With PET-MAD-S 1.6 (machine-learned potential), we obtain for the Mg-Y-Ir compound MgY3Ir2 (space group P4/mmm, #123) a stiffness matrix element C44 of 44.40 GPa, a Poisson's ratio from the Hill-averaged bulk and shear moduli of 0.285, an aggregate compressional wave velocity V_P of 3.686 km s⁻¹, a polycrystalline shear wave velocity of 2.022 km s⁻¹ and an elastic-constant Debye temperature T_D of 237.3 K.